DFT results

crystal, symmetry, case, method, ²⁷Al nuclear quadrupole coupling constant (NQCC) [MHz], η_EFG, N↑ − N↓ in the atom's Voronoi cell [electrons], N_s↑ − N_s↓ in the atom's PAW sphere [electrons], atomic p spin population ρ_p (PAW sphere) [electrons], d contribution to the site's PAW-sphere spin magnetisation [electrons]
wurtzite AlN, P6₃mc, "Ga-Li pair (Ga_Al–Li_Al), charge -1, spin 1/2, about Cs symmetry, nucleus: Al with 4 N at 1.87 to 1.91 Å, 1.88 Å from the atom with the most spin, mean of 2 alike", HSE06, 5.42, 0.40, -0.002, -0.003, -0.005, 0.004